Calculated properties

hydroxylated α-cristobalite SiO2(101) (single silanols, 4.9 OH/nm²), band of the Si-O stretch of OH bonded to Hf and Si (one mode per cell) at the reacting site after the step O-HfCl3* + MeOH → O-HfCl2(OMe)* + HCl (earlier: HfCl4 binds at O-H and loses Cl as HCl), 1.6 nm² cell by PBEsol (remark: such values missed their lab check in r2SCAN+rVV10; the product may have lower forms) → band position (harmonic approximation) 816 cm-1
reaction Ru(CO)* → Ru* + CO* on Al-terminated RuAl(100) precovered with 16.7 O per nm², 1.07 nm² cell by r²SCAN+rVV10//rev-vdW-DF2 (remark: the same calculation in rev-vdW-DF2 missed its lab check on clean surfaces' barriers; the layer has a lower arrangement that the search missed; the surface itself rearranges; may include the slab's own magnetism; counts from the reactant's rearranged layer; the top may be too high, as its layer is in a higher form than the reactant's; only an estimate, as no saddle converged) → change in apparent activation energy relative to the clean surface, both measured from the gas phase -0.11 eV
Al4Sb3As (space group P-43m), germanium on the aluminum site, an ordered alloy by HSE06 (remark: a lower state may be missing; a charge may not be stable; this method missed its lab check on levels) → spectral width of the emission at T = 300 K (h⁺ capture, initial q = 0) 0.22 eV
In-site-doped In2O3 (Ia-3) with [Ti]/([Ti] + [In]) = 1.56% (4.8×10²⁰ cm⁻³), periodic array of neutral dopants, site beside 6 O, at the undoped r2SCAN lattice, site symmetry 2, no spin-orbit coupling by LAK on r²SCAN geometries (remark: not checked against measurements; another form is close in energy, and other methods may prefer it) → Fermi energy measured from the bottom of the conduction band for rigid filling of the undoped host bands with as many electrons 0.813 eV, g(E_F) of the undoped host in the rigid-band model at equal electron concentration 1.1e+21 per eV per cm³